| Formula | Case | Functional | Remark | Hf-O bond length (min) [Å] | Maximum bond distance r_max(Hf–O) [Å] | d(Hf–H) [Å] |
|---|---|---|---|---|---|---|
| hydroxylated monoclinic HfO₂(1̄11) surface (2.3 terminal OH/nm², 2.3 bridging OH/nm²) | surface Hf atom (bonded to 6 O and H; 1.7 Å below the adsorbate-free surface's top heavy atom; one of 2 alike) beside intact adsorbed SiH2(NMe2)2, adsorbed at an areal density of 0.76/nm² | r²SCAN+rVV10 | a bond of the surface opens | 1.99 | 2.25 | 2.02 |